DFT (r2SCAN) gives Cu4U3P4N2 (space group I4/mmm) a theoretical density of 9.57 g/cm³, an energy relative to competing phases of 41 meV/atom, an atomisation energy per atom of 5.18 eV per atom and a D(E_F) of 0.42 per eV per atom.